At the rev-vdW-DF2//r²SCAN+rVV10 level, OH adsorbed on hydroxylated monoclinic HfO2(-111), with 2.3 terminal OH, 2.3 bridging OH and 2.3 H2O per nm² (adsorbed as the whole molecule, 0.76 per square nanometre) (remark: not checked against measurements) shows an adsorption energy (negative if bound) of -1.54 eV.